Within MACE-MPA-0 (machine-learned potential), B20-type GeMn (+3% uniaxial deformation along [001], cell otherwise fixed) is found to have an E(ε) − E(0) of 7.955 meV atom⁻¹ and a stress along the uniaxial loading direction (positive for tension) of 6.036 GPa. Within rVV10, C7H4F2Se in P21/m is found to have a K0 of 10 GPa.